crystal; space group; functional; G_VRH [GPa]; aggregate Young's modulus Y (VRH) [GPa]; largest normal-mode wavenumber at the simulation cell's Brillouin-zone center [cm⁻¹]; energy of mixing ΔE_mix (reference states: SrHfZn₄Sb₄ and SrHfCd₄Sb₄, both in space group P2/m) [meV atom⁻¹]; Hill-averaged Poisson ratio; isotropic aggregate VP [km/s]
monoclinic SrHfZnCd₃Sb₄; Pm; MACE-MPA-0 (machine-learned potential); 14.04; 38.21; 147.7; 0.392; 0.360; 3.000